Relaxed structures from a DFT study of these cases:
- a Si dangling bond (backed by three N) with added Br near the interface of SiO2 on Si3N4
- a Si dangling bond (backed by three N) near the interface of SiO2 on Si3N4

They can include metastable forms and reference structures, such as a clean host or a free molecule. Learned potentials proposed many of the starting structures, and made any amorphous part.

A periodic cell (BrH10N81O75Si97, charge +1, net moment 1 μB), relaxed in HSE06:
264
Lattice="11.3 0 0 0 11.3 0 0.0291 0.0511 25.4063" pbc="T T T"
O 6.295 10.158 0.098
Si 6.865 8.639 0.213
N 1.788 6.48 0.341
Si 3.205 9.741 0.278
O 10.499 10.597 0.327
O 9.004 5.904 0.358
N 10.717 7.881 0.434
Si 9.635 2.266 0.692
O 4.995 5.938 0.779
N 4.187 8.379 0.78
N 1.676 9.271 0.87
O 11.078 2.966 0.967
N 3.76 11.169 1.05
Si 1.148 2.041 1.061
Si 6.125 4.813 1.065
Si 5.496 10.934 1.228
N 8.297 3.105 1.289
Si 3.475 3.85 1.317
Si 10.007 6.625 1.396
N 6.263 1.051 1.598
O 2.549 2.565 1.681
N 5.086 3.532 1.712
N 9.264 0.884 1.833
N 6.626 7.979 1.81
Si 10.62 11.139 1.879
N 11.201 5.523 2.006
Si 1.521 6.143 1.958
Si 7.771 1.605 2.063
N 0.676 0.897 2.22
N 2.716 4.981 2.336
Si 5.03 8.433 2.325
N 7.104 5.292 2.423
Si 1.302 9.199 2.56
Si 5.515 2.174 2.695
N 5.191 10.073 2.734
Si 8.028 3.9 2.794
Si 3.747 11.041 2.839
Si 7.394 6.932 2.923
N 9.144 7.115 2.892
H 10.277 9.065 2.933
N 10.987 9.784 2.855
N 1.477 7.552 3.082
N 7.067 2.551 3.404
Si 10.973 4.621 3.448
H 3.535 7.022 3.453
N 2.392 10.188 3.5
N 4.289 1.29 3.598
N 0.875 3.435 3.748
N 9.483 3.857 3.737
N 4.4 7.499 3.651
Si 0.697 1.706 3.823
Si 2.379 4.253 3.837
H 9.713 1.856 4.093
N 10.461 1.29 4.461
Si 9.642 6.716 4.522
N 11.146 5.997 4.643
N 6.812 7.38 4.569
N 2.405 5.674 4.736
Si 1.32 6.914 4.719
N 1.956 1.145 4.899
N 3.439 3.539 4.988
Si 3.518 1.874 5.069
N 8.422 5.556 5.114
Si 5.229 7.163 5.094
Si 1.866 10.72 5.064
H 7.414 2.461 5.2
Si 9.026 4.022 5.453
Br 5.848 10.494 5.648
N 0.319 10.41 5.668
Si 10.286 0.309 5.789
N 9.253 7.781 5.841
Si 7.778 6.854 5.913
N 8.061 2.709 5.959
Si 3.284 4.987 5.963
N 4.839 5.707 6.049
N 1.829 7.677 6.224
N 2.988 10.127 6.278
N 8.945 10.665 6.307
H 10.832 5.011 6.369
N 5.045 8.267 6.542
N 4.154 1.546 6.68
N 10.162 4.309 6.658
Si 3.279 8.516 6.804
Si 9.336 9.071 6.908
Si 4.119 11.179 7.002
N 10.752 0.843 7.324
N 2.284 5.151 7.382
Si 5.79 5.263 7.443
N 6.996 6.549 7.397
Si 0.378 10.638 7.376
Si 7.481 2.482 7.552
N 6.06 3.537 7.638
Si 1.826 6.763 7.752
N 7.756 9.133 7.8
Si 8.014 10.886 7.779
N 6.817 0.864 7.933
N 10.798 9.273 7.949
Si 6.421 8.105 7.951
Si 4.675 2.555 8.102
N 1.654 0.215 8.15
Si 10.254 3.797 8.247
N 0.586 3.156 8.272
N 3.198 7.657 8.305
Si 0.537 1.494 8.424
N 8.935 2.708 8.51
Si 1.954 4.053 8.648
N 4.231 10.827 8.678
N 3.267 3.083 8.894
N 4.92 5.532 8.865
N 0.603 6.942 8.954
Si 5.684 0.368 9.228
N 8.898 11.161 9.212
Si 0.26 8.596 9.311
Si 4.311 6.999 9.462
N 5.634 8.132 9.491
Si 2.591 10.964 9.459
Si 9.416 1.463 9.604
N 10.222 4.864 9.589
H 5.282 4.964 9.621
N 5.092 1.845 9.699
N 1.717 9.53 9.869
N 11.101 1.266 9.98
N 1.712 4.824 10.174
H 9.39 4.805 10.157
Si 0.249 5.732 10.22
N 6.475 10.641 10.29
Si 3.57 2.29 10.43
N 2.422 0.983 10.675
Si 8.058 11.182 10.696
N 10.921 8.678 10.894
Si 5.879 9.144 10.875
N 8.445 1.581 10.992
N 3.866 6.486 11.039
H 8.81 7.048 11.036
Si 0.648 0.853 11.392
Si 2.93 5.011 11.364
Si 1.188 9.203 11.475
N 3.676 3.469 11.716
N 11.173 6.251 11.846
Si 9.979 7.541 11.777
O 7.068 8.747 11.929
N 4.477 9.168 11.917
N 8.714 10.761 12.243
Si 3.773 7.63 12.33
N 0.963 10.67 12.275
N 2.047 8.004 12.399
Si 9.088 1.173 12.507
N 10.794 1.589 12.602
O 2.236 5.41 12.785
O 5.602 4.737 12.937
Si 1.158 6.61 12.944
Si 7.454 9.937 13.019
N 6.101 11.057 13.029
Si 4.534 3.53 13.27
N 9.612 8.168 13.323
Si 4.624 10.24 13.325
H 10.195 8.968 13.542
O 3.277 11.121 13.513
O 5.415 2.233 13.588
O 8.044 1.64 13.679
N 4.663 7.049 13.753
Si 1.719 10.742 13.803
Si 6.018 5.958 13.918
O 7.46 6.752 13.883
Si 6.515 1.14 13.962
Si 0.125 1.88 14.146
O 1.193 3.079 14.2
O 0.842 6.885 14.516
Si 8.415 7.933 14.527
O 0.935 0.561 14.62
O 3.601 3.727 14.619
O 1.534 9.417 14.67
N 7.577 9.437 14.659
N 4.859 9.54 14.898
O 10.256 2.15 15.199
Si 4.526 7.913 15.248
O 6.21 5.157 15.321
Si 2.247 3.286 15.431
O 6.396 0.522 15.468
Si 1.54 8.019 15.464
Si 6.291 10.185 15.641
O 3.058 7.621 15.829
O 9.118 7.748 15.961
O 2.42 1.871 16.253
O 5.646 7.393 16.322
O 1.533 4.365 16.456
Si 6.338 5.962 16.715
Si 10.242 1.981 16.802
O 10.509 5.792 16.836
O 0.826 8.244 16.88
O 8.752 1.542 17.162
Si 9.303 6.782 17.242
O 6.151 9.958 17.246
O 0.088 0.958 17.27
O 7.827 6.092 17.336
Si 1.692 0.893 17.383
Si 0.214 4.66 17.401
O 10.584 3.361 17.524
O 1.97 10.573 17.488
O 5.469 5.122 17.74
Si 1.22 9.252 18.102
O 4.68 2.79 18.383
Si 7.971 1.785 18.545
O 7.274 3.245 18.58
Si 5.833 10.768 18.622
O 6.839 0.694 18.704
O 2.264 1.568 18.741
Si 5.802 3.905 18.733
O 9.659 7.509 18.658
O 11.095 9.693 18.735
O 4.381 0.161 18.763
O 0.599 5.08 18.897
Si 3.829 1.639 19.14
O 2.098 8.395 19.187
Si 9.973 8.844 19.541
O 9.045 1.502 19.708
O 8.558 9.579 19.766
O 6.032 9.835 19.935
O 5.744 4.62 20.172
O 3.839 6.56 20.207
Si 0.74 4.964 20.497
Si 2.506 7.463 20.468
O 3.923 2.102 20.682
O 1.839 3.804 20.736
Si 7.371 9.843 20.85
O 1.315 6.435 20.917
Si 4.841 5.607 21.074
O 10.591 8.745 21.051
Si 8.961 0.991 21.239
O 10.652 4.543 21.283
Si 3.137 3.239 21.513
O 7.663 11.323 21.492
O 10.231 0.065 21.606
O 2.872 8.45 21.712
O 8.956 2.406 22.033
O 3.997 4.539 21.961
O 5.796 6.527 21.972
O 7.274 8.708 22.002
Si 10.828 9.96 22.125
Si 10.037 3.549 22.447
O 1.107 10.262 22.352
O 2.663 2.465 22.826
Si 6.815 7.399 22.856
Si 2.175 9.207 22.942
O 11.278 2.682 22.991
O 8.094 6.488 23.273
O 10.13 9.47 23.497
Si 1.397 2.943 23.671
O 9.328 4.326 23.687
O 1.438 4.621 23.749
O 1.268 8.152 23.786
O 3.664 6.55 23.996
O 3.203 9.836 24.041
Si 8.334 5.364 24.423
N 6.113 7.786 24.375
Si 2.528 5.51 24.568
H 9.555 1.828 24.729
O 1.483 1.899 24.911
O 6.923 4.771 25.013
Si 4.702 7.17 25.108
Si 9.957 9.281 25.081
O 3.346 4.25 25.18
Si 1.069 7.996 25.372
O 8.441 8.9 25.361
